DFT results

[HfCl6]2- in aqueous media (octahedral, singlet) was studied in ωB97M-V/SMD//B3LYP-D4 with no outer waters, where its WBO(Hf–Cl) equals 0.72.